Q: What does DFT (LDA) give for CrAg8 (No. 139)?
A: The electronic density of states near the Fermi level (within about 0.4 eV) is 0.317 states/eV per atom and the maximum local spin moment is 4.111 Bohr magnetons.

Task: estimate the SG4 result for Ca2PtNiN (No. 123).
Answer: electronic density of states near the Fermi level (within about 0.4 eV) 0.396 states/eV per atom

Task: estimate the DFT (r2SCAN) result for BaAg7Zn5 (No. 8).
Answer: electronic density of states near the Fermi level (within about 0.4 eV) 0.353 states/eV per atom

Task: estimate the rMS-RPBEl result for Ta3Sn (No. 223).
Answer: electronic density of states near the Fermi level (within about 0.4 eV) 0.974 states/eV per atom

Task: estimate the rev-vdW-DF2 result for TaPt2SSe5 (P3m1).
Answer: electronic density of states near the Fermi level (within about 0.4 eV) 0.271 states/eV per atom

Task: estimate the DFT (PBEsol) result for La2Au3Cu (Pmm2).
Answer: electronic density of states near the Fermi level (within about 0.4 eV) 0.691 states/eV per atom

Task: estimate the DFT (PBEsol) result for the point defect Va_Ta^{0} in Ta2WV3C6 (No. 12) (periodic cell with 24 atoms).
Answer: electronic density of states near the Fermi level (within about 0.4 eV) 0.417 states/eV per atom

Q: What does r²SCAN+rVV10 give for the point defect Va_In^{0} (7-fold site) in Co3In7 (No. 229) (periodic cell with 40 atoms)?
A: The electronic density of states near the Fermi level (within about 0.4 eV) is 0.505 states/eV per atom, the degree of spin polarisation around EF is -43.93 %, the net spin magnetic moment per cell is 13.53 Bohr magnetons and the maximum local spin moment is 1.691 Bohr magnetons.